At the HSE06 ΔSCF on r2SCAN geometries level, a Zn atom (neighbours O at 1.93, 2.10 and 2.13 Å; H at 1.62 Å; nearest metal Zn at 2.87 Å; 1.62 Å from the defect) at an O vacancy holding two H (charge +2; as one H on metal and a hydroxyl; the missing O was bonded to 3 Zn; nearest metals Zn at 1.8 Å, Zn at 2.2 Å, Zn at 2.5 Å, Zn at 3.2 Å and In at 3.7 Å) in amorphous InGaZnO4 quenched at 270 K/ps (remark: not checked against measurements; a learned potential made the glass; without the cell's charged background, about 0.2 eV higher per unit of positive charge) shows a Zn 2p core-level shift (CLS) from the mean Zn binding energy in the pristine film of 0.85 eV.